{"compound": "MgZn3Si4O12", "space_group": "C2", "method": "PBE+D3(BJ)", "remark": "doubtful", "harmonic mean of the directional hole effective masses [mₑ]": 2.931}
{"compound": "Al4As3P", "space_group": "P-43m", "method": "revPBE+D3(BJ)", "harmonic mean of the directional hole effective masses [mₑ]": 0.281, "G_H [GPa]": 42.18, "VRH Young's modulus [GPa]": 107.7, "max. Γ phonon freq. (computed cell) [cm^-1]": 415.6, "alloy formation enthalpy from the F-43m parent compounds AlP and AlAs [meV atom⁻¹]": 4.983, "isotropic Poisson ratio (VRH)": 0.276}